| Formula | System | Method | Remark | Result |
|---|---|---|---|---|
| lone iridium (Ir) atom on free-standing monolayer hexagonal BN with a single B vacancy whose 3 surrounding atoms are O-substituted | at the saddle point for penetration through the sheet | r2SCAN+rVV10 | - | distance from the sheet's mid-plane 2.12 angstrom; Bader effective charge of Ir, positive for electron loss -0.02 e; Hirshfeld moment on Ir 0.94 μB; total spin magnetic moment 1 μB; minimum Ir–O separation 1.90 angstrom; minimum Ir–B separation 1.99 angstrom |
| Li (single atom) / free-standing 1L h-BN with one V_B | at the saddle point for penetration through the sheet | r2SCAN+rVV10 | - | distance from the sheet's mid-plane 0.00 angstrom; Bader effective charge of Li, positive for electron loss 0.86 e; Hirshfeld moment on Li 0.06 μB; total spin magnetic moment 2 μB; minimum Li–N separation 1.77 angstrom; energy cost of deforming the sheet 0.52 eV |
| one W atom on free-standing graphene with a single C vacancy whose 3 rim atoms are replaced by N | where it lands | r2SCAN+rVV10 | this method missed its lab check | distance from the sheet's mid-plane 1.30 angstrom |
| Cu adatom on freestanding h-BN (monolayer) with a four-atom pore, made by removing one N and its three neighbours, with all 6 rim atoms replaced by O | as adsorbed | r2SCAN+rVV10 | this method missed its lab check | distance from the sheet's mid-plane 1.63 angstrom |